Computed values

formula; space group; system; theory; remark; result
ordered Mg0.5Zn0.5O; Pmc2_1; Br substituting for O, an ordered alloy, on the 2a site with 2 Mg + 2 Zn neighbours at a mean 1.98 Å; r²SCAN with HSE06 band edges + a hydrogenic model with r²SCAN's band mass; "the host's gap may be too narrow; this method missed its lab check"; "(+1/0) level relative to the valence band maximum 3.78 eV; (+1/0) level's depth below the conduction band minimum 0.08 eV"
the reaction N2H4* → NH2NH* + H* on Mo(321) precovered with 2.7 CH2CHCH2 per nm²; -; 1.11 nm² cell; harmonic transition-state theory on RPBE//rev-vdW-DF2; any barrier to entering the layer is left out; log10 of the unblocked reaction probability per gas-surface encounter at 300 °C (no blocking by the layer) -5.7
the gas-phase dissociation Mg(OH)(hfac) → Mg(hfac) + OH; -; hfac: hexafluoroacetylacetonato; B2GP-PLYP-D3(BJ)//ωB97X-D3(BJ); not checked against measurements; 0 K bond dissociation energy 4.80 eV
ruthenium monosilicide; Pm-3m; vacancy-mediated migration of Sb, on Si's site, paired with a vacancy of Si; r²SCAN; -; "QB(Sb, TS) from Bader charge analysis 0.69 e; local magnetic moment on Sb in the transition state 0 Bohr magnetons; transition-state relaxation volume 10.5 Å^3; minimum Sb-Ru distance at the transition state 2.37 Å; minimum Sb-Si distance at the transition state 2.99 Å"
a Si dangling bond (backed by two Si and one O) near the interface of HfSiO4 on Si(001); -; 0.7 Å into the Si from interface 1, the upper (001) face of Si against HfSiO4, total charge +1, reaction: Si-H + H on an anion → bare Si + H2; HISS; "one path at one site in one model; the reactants have a lower arrangement; the same calculation in HSE06 missed its lab check"; initial-state energy EIS referenced to an isolated neutral DB, H2(g) and a hole at the silicon valence band edge -1.06 eV
SiH3SiHSiH3 adsorbed on Si-terminated IrSi(011) (axes b < a < c) precovered with 2.5 CH2CHCH2 per nm²; -; 1.57 nm² cell; rev-vdW-DF2; "the layer rearranges into a higher form than its reference, and a lower one may exist; an adsorbate has partly split"; "Bader net charge Q_ads 0.57 e; change in work function due to adsorption 0.01 eV; highest-frequency harmonic mode of the adsorbate 2141 cm^-1"
P at the Cu(111)/TiN(111) coincidence interface with Ti-terminated TiN; -; substituting on the most open Cu site, one solute atom per 0.66 nm², matched at 4:3 surface cells, rotated by 30°, TiN strained by -2.4% and -2.4%; r²SCAN; "not checked against measurements; an idealized interface, with no sites tried inside the TiN"; segregation energy relative to a substitutional site in bulk Cu (negative = favorable segregation) -0.70 eV
amorphous In-Zn-O with In:Zn = 2:1; -; O atom (neighbours Zn at 1.91 Å (which has 4 O), Zn at 2.01 Å (4 O), In at 2.30 Å (6 O)), defect-free, quenched sample 5, 1 eV broadening, energy scale calibrated to ZnO's measured peak; r²SCAN with a full core hole; "not checked against measurements; a learned potential made the glass"; "σ_peak (O K-edge absorption, 1st of 3 peaks) 1.13 Mb; O K-edge absorption cross section at the 2nd of 3 peaks 0.72 Mb; maximum cross-section of the 3rd of 3 peaks in the O K-edge absorption spectrum 0.38 Mb"
amorphous In-Ga-O with In:Ga = 1:5; -; O atom (bonded to 1 In and 3 Ga at 1.91 to 2.55 Å), defect-free, quenched sample 5; HSE06 on r²SCAN geometries; "such values missed their lab check; a learned potential made the glass"; ¹⁷O C_Q 2.52 MHz
interstitial H in amorphous In-Sn-Zn oxide (In:Sn:Zn = 3:1:2); -; -; HSE; "a learned potential made the glass; not checked against measurements; only 6 of 18 sites gave a value; in r2SCAN it would probably ionise first at some sites; a larger cell would probably lower r2SCAN's barrier at most sites"; site-to-site spread (SD) of the lowest single-jump barrier, metal-site H to OH, q = -1 0.33 eV
p(2×2)-reconstructed clean Si(100) with buckled dimers; -; one impact of a neutral 25 eV Br atom, incident along the normal, on a line that passes 1.79 Å from Si at the top and 0.84 Å from Si 1.4 Å below the top, slab at 0 K, depths below the host's highest atom, negative above it; r²SCAN molecular dynamics; one trajectory, not a mean; "instantaneous separation r between the projectile and its nearest neighbour at 41.1 fs 1.91 Å; instantaneous separation r between the projectile and its nearest neighbour at 50.6 fs 1.87 Å; instantaneous separation r between the projectile and its nearest neighbour at 166.2 fs 2.40 Å; instantaneous separation r between the projectile and its nearest neighbour at 361.2 fs 2.89 Å; instantaneous separation r between the projectile and its nearest neighbour at 511.2 fs 2.64 Å; instantaneous separation r between the projectile and its nearest neighbour at 694.2 fs 2.29 Å"
cubic diamond (carbon); -; substitutional Fe, charge -1, spin 1/2, about C3v symmetry, nucleus: C with 4 C at 1.52 to 1.55 Å, 3.84 Å from the atom with the most spin, mean of 3 alike; DD-PBE0 on HSE06 geometries; -; "¹³C Fermi contact term a 23.2 MHz; anisotropic ¹³C HFC A_aniso (A∥ = A_iso + 2A_aniso) 1.85 MHz; net unpaired spin inside the atomic Voronoi polyhedron 0.016 electrons"
outward diffusion of C at the Al-terminated γ-TiAl(110) surface; -; indices of the four-atom cell, 1.5 C atoms/nm², from its most stable site 2.15 to 5 Å deep to that up to 2.15 Å deep; BEEF-vdW on rescaled rev-vdW-DF2 geometries; "not checked against measurements; a whole plane shifted sideways, so it may depend on the slab's size"; overall energy barrier without zero-point correction 2.29 eV
boron nitride; F-43m; complex of Si substituting for B and the N vacancy, charge -1, spin 1/2, about C1 symmetry, nucleus: B with 3 N at 1.54 to 1.61 Å and 1 Si at 2.02 Å, 2.7 Å from the atom with the most spin; r²SCAN on HSE06 geometries; in a test radical the isotropic part was over 25% off the all-electron value; "isotropic ¹¹B hyperfine coupling constant 56.4 MHz; A_dip(¹¹B) (A∥ = A_iso + 2A_dip) 7.75 MHz"
single Pd adatom on clean TiC(100); -; -; transition-state theory on r²SCAN+rVV10; this method missed its lab check on barriers; "adatom hop rate per path along the easy diffusion direction at 25 °C 2.8e+07 s⁻¹; adatom hop rate per path along the easy diffusion direction at 100 °C 2e+08 s⁻¹; adatom hop rate per path along the easy diffusion direction at 250 °C 1.9e+09 s⁻¹; adatom hop rate per path along the easy diffusion direction at 400 °C 6.8e+09 s⁻¹"
reaction Cu(Me-amd)* → Cu(CH3NC(CH3)NCH2)* + H* on Al-terminated θ-CuAl2(001) precovered with 15.7 Al per nm²; -; 1.46 nm² cell, Me-amd: N,N'-dimethylacetamidinate; harmonic transition-state theory on r²SCAN+rVV10//rev-vdW-DF2; "the same calculation in rev-vdW-DF2 missed its lab check on clean surfaces' barriers; the surface itself rearranges; no saddle was found on the path; may be too fast, as any rise to the separated fragments isn't counted"; log10 of the reaction probability per incident gas molecule at 300 °C 0.0